- Ba2ISb (P4/mmm), (001) in-plane biaxial strain of +0.8%: DFT-PBE lattice strain perpendicular to the (001) planes -0.123 %
- MgO6Sr2W (I4/m), (001) in-plane biaxial strain of -3%: DFT-PBE lattice strain perpendicular to the (001) planes 2.684 %
- AsLiMn (P4/nmm), (001) in-plane biaxial strain of -0.5%: DFT-PBEsol lattice strain perpendicular to the (001) planes 0.328 %
- AgCuGa2Se4 (I-4), (001) in-plane biaxial strain of -1%: DFT-PBE lattice strain perpendicular to the (001) planes 1.248 %
- O6Pb2TiZr (P4mm), (001) in-plane biaxial strain of +1.6%: DFT-PBEsol (remark: doubtful) lattice strain perpendicular to the (001) planes -2.246 %
- Al5PAs4 (I-4), -4.5% biaxial strain in the (001) plane: DFT-PBEsol lattice strain perpendicular to the (001) planes 4.358 %
- As4Ba2Co2OTi2 (I4/mmm), (001) in-plane biaxial strain of +1.2%: DFT-PBE lattice strain perpendicular to the (001) planes -1.282 %
- MnS4Sr2 (I4/mmm), (001) in-plane biaxial strain of +2.4%: DFT-PBEsol lattice strain perpendicular to the (001) planes -1.613 %
- Mo2N (I4_1/amd), (001) in-plane biaxial strain of +3.6%: DFT-PBEsol lattice strain perpendicular to the (001) planes -3.532 %
- CoNi (P4/mmm), (001) in-plane biaxial strain of +0.75%: DFT-PBEsol lattice strain perpendicular to the (001) planes -0.872 %
- B11 AgTi (P4/nmm), (001) in-plane biaxial strain of +0.75%: DFT-PBE lattice strain perpendicular to the (001) planes -0.833 %
- As2BIn (P-4m2), (001) in-plane biaxial strain of +1.5%: DFT-PBE lattice strain perpendicular to the (001) planes -1.068 %
- InGa2As3 (I-4m2), -0.8% biaxial strain in the (001) plane: DFT-PBEsol lattice strain perpendicular to the (001) planes 0.749 %
- NaPd3 (I4/mmm), (001) in-plane biaxial strain of +1%: DFT-PBEsol lattice strain perpendicular to the (001) planes -1.351 %
- Fe13Mn3 (P4/mmm), (001) in-plane biaxial strain of +1.5%: DFT-PBEsol lattice strain perpendicular to the (001) planes -1.535 %
- CdHgI4 (P-4m2), -1.5% biaxial strain in the (001) plane: PBE+D3(BJ) lattice strain perpendicular to the (001) planes 2.050 %
- TaN (I41md), +1% biaxial strain in the (001) plane: DFT-r2SCAN lattice strain perpendicular to the (001) planes -0.441 %
- HfO2 (P4_2/nmc), (001) in-plane biaxial strain of +1%: DFT-PBEsol lattice strain perpendicular to the (001) planes -0.393 %
- rutile-type O2Ta, (001) in-plane biaxial strain of +0.5%: DFT-r2SCAN lattice strain perpendicular to the (001) planes -0.399 %
- Na2SeSiZn2 (P4mm), (001) in-plane biaxial strain of +1.5%: DFT-PBEsol lattice strain perpendicular to the (001) planes -0.958 %
- Hf2NiRu (P4/mmm), (001) in-plane biaxial strain of +2%: DFT-PBEsol lattice strain perpendicular to the (001) planes -2.101 %
- AsTa (I4_1md), (001) in-plane biaxial strain of -0.75%: DFT (LDA) lattice strain perpendicular to the (001) planes 0.832 %
- Ba3GeO5 (I4/mcm), (001) in-plane biaxial strain of +1%: DFT-PBE lattice strain perpendicular to the (001) planes -0.970 %
- Ruddlesden–Popper Li2Nb2O7Sr (I4/mmm), (001) in-plane biaxial strain of -1%: DFT-PBEsol lattice strain perpendicular to the (001) planes 1.404 %